DFT results

| Crystal | Symmetry | Case | Functional | Near-Fermi-level density of states (DOS, window half-width ≈ 0.2 eV) [states/eV per atom] |
|---|---|---|---|---|
| TiMo5 | Cmmm, #65 | fixed VMo5 cell | MS-PBEl | 0.445 |